DFT results

TASK run on Al₄Ga₃InP₈ (R3m, No. 160), neutral P monovacancy (site 8 of 8), 48-site supercell finished: highest spin moment of any atom = 0.125 Bohr magnetons